Computed values

amorphous InGaZnO4 (cooled at 270 K/ps), O atom (bonded to 2 Ga and 1 Zn; 3.08 Å from the defect) at an O vacancy holding two H (charge 0; as two H on metals; the missing O was bonded to 3 Zn; nearest metals Zn at 1.6 Å, Zn at 2.1 Å, Zn at 2.3 Å, Zn at 3.1 Å and In at 3.7 Å) by DFT (r2SCAN) (remark: not checked against measurements; a learned potential made the glass; with the core hole its sign may differ) => O 1s binding energy shift in the initial-state approximation, relative to the O mean in the pristine film -0.08 eV, change in the atom's initial-state O 1s binding energy on introducing the defect 0.04 eV
ferroelectric orthorhombic HfO2, O monovacancy, charge -1, spin 1/2, on the O site with 4 Hf at a mean 2.18 Å, about C1 symmetry, nucleus: O with 3 Hf at 2.04 to 2.13 Å, 4.41 Å from the atom with the most spin by hybrid DFT (HSE06) (remark: the electron may be partly the host's own) => oxygen-17 hyperfine interaction tensor eigenvalue closest to zero -4.59 MHz, intermediate-magnitude principal value of the ¹⁷O hyperfine tensor -4.81 MHz, oxygen-17 hyperfine interaction tensor eigenvalue farthest from zero -10.2 MHz, A_iso^core(¹⁷O) 1.16 MHz
reaction Ir(EtCp)(cod)(g) + 27/8 HCHO(g) → Ir(s) + 21/8 cyclo[C(CHCH3)CHCHCHCH](g) + 27/8 H2O(g), cod: 1,5-cyclooctadiene by ωB97M-V with measured sublimation enthalpies (remark: this method missed its lab check) => reaction enthalpy at 298 K -1.13 eV
an O vacancy in amorphous In-Ga-Zn oxide (In:Ga:Zn = 1:1:2), mean over samples, Fermi level at the conduction band minimum, against ½O2 by DFT (r2SCAN) (remark: a learned potential made the glass; not checked against measurements) => formation plus migration energy for long-range diffusion, from the lowest-energy site, charge state +2 3.44 eV
XeF2 adsorbed at the a-Al2O3 surface with an F density of 7.2 per nm², coverage 0.90 per nm², intact by rev-vdW-DF2//r2SCAN+rVV10 (remark: not checked against measurements; one small patch, and a learned potential made the glass; the surface is metastable, as it has a lower form; at best metastable, as a reacted form is lower in r2SCAN+rVV10) => E_slab+ads − E_slab − E_ads,free -1.21 eV
H2S adsorbed on Si(100)-(2×1) with one NH2 and one H per dimer, all NH2 on the same side of the row, coverage 0.85 per nm², intact by RPA+rSE@PBEsol//r2SCAN+rVV10 (remark: not checked against measurements) => E_slab+ads − E_slab − E_ads,free -0.31 eV
gaseous In(iPr)2⁺, cation of: diisopropylindium by ωB97M-V//ωB97X-D3(BJ) => ground-state spin multiplicity (2S + 1) 1
P42/mnm phase of SnO2 containing 1.1×10²¹ molybdenum atoms per cm³ in place of 4.17% of its tin atoms, periodic array of neutral dopants, at the undoped r2SCAN lattice, no spin-orbit coupling by HSE06 on r2SCAN geometries (remark: not checked against measurements) => calculated mean energy of the second-lowest majority-spin Mo d level in the gap (above the valence band edge) 2.18 eV, calculated bottom of the second-lowest majority-spin Mo d level in the gap (above the valence band edge) 2.16 eV, calculated top of the second-lowest majority-spin Mo d level in the gap (above the valence band edge) 2.20 eV, filling of the second-lowest majority-spin Mo d level in the gap 100 %, share on Mo of the second-lowest majority-spin Mo d level in the gap 70 %